{"compound": "Zr₂TiNb₃N₆", "space_group": "P3m1, no. 156", "method": "r²SCAN+SOC", "DOS near E_F (about ±0.4 eV) [states/eV per atom]": 0.342}
{"compound": "Y3Bi2S", "space_group": "P-3m1", "method": "HSE", "remark": "doubtful: it includes the strain energy of another functional's geometry", "enthalpy of formation [eV per atom]": -1.4}